crystal & space group & system & method & average nearest-neighbor outward relaxation at the defect site [Å] & largest displacement of a host atom [Å] \\
\hline
In₄Se₃S & P3m1, no. 156 & V_S⁰, 32-atom cell & r²SCAN+D3(BJ) & -0.220 & 0.220 \\
Pt-Ag-Zn compound Pt₂AgZn & Pmmm, no. 47 & Zn_Pt⁰, under +1% of biaxial strain in the (100) plane ({100} on the underlying tetragonal axes), 32-atom cell & DFT-PBEsol & -0.018 & 0.264 \\
TiMoS₂Se₂ & P3m1, no. 156 & Se_Mo⁰, 24-atom cell & rVV10 & 0.122 & 0.220 \\
TiSiC₂ & P6₃mc, no. 186 & Si_C⁰ (next to 3 Si and 1 Ti), 32-atom cell & DFT-PBE & 0.282 & 0.723 \\